Simulation summary

compound & symmetry & theory & magnetic moment [Bohr magnetons per atom] \\
\hline
WCo$_3$ & P$\bar{6}$m2 & r²SCAN & 1.21 \\